When C3H20Cl2N2O5Pt (P-1) is calculated with rVV10, the min. optical phonon freq. at Γ (imag. as negative) is -145.2 cm^-1. When AuCu5 (Pmmn) (+0.75% uniaxial strain along [001]) is calculated with r2SCAN meta-GGA, the distance from gold to the furthest atom in its first coordination sphere is 2.667 Å and the avg. transverse strain εT is -0.266 %. When an atomically thin sheet of hafnium titanium sulfide Hf3TiS8 (ε_biax = -3% in plane) is calculated with HSE06 hybrid DFT, the calculated smallest direct gap is 1.240 eV, the strain energy is 22.96 meV/atom and the average in-plane stress (tensile positive) is -3.501 N/m. We ran MACE-MPA-0 (machine-learned potential) on Ba2CaNb3O9 (P-3m1) and found that its volume per atom is 13.9 Å^3/atom.